Simulation summary

ordered CdS0.5Se0.5 (space group C2/m) (-1.5% biaxial strain in the (100) plane) was studied in PET-OMat-S (machine-learned potential), where its cell volume per atom equals 21.9 Å^3/atom.